According to PBEsol+D3, SrLuAuS$_{3}$ (No. 63) has a mean atomic volume of 21.0 A^3/atom. According to mTASK, ordered Sn$_{0.25}$Ge$_{0.25}$Si$_{0.5}$O$_{2}$ (No. 35) has an electron band mass of 0.35 m0. According to optB88-vdW, AgAuIn$_{2}$Se$_{4}$ (No. 82) has a mean atomic volume of 29.4 A^3/atom. At the PET-OMat-S (machine-learned potential) level, MnFeZn2 (Fm-3m) (remark: without LO-TO splitting) shows a highest optical phonon frequency at Γ of 236 cm-1.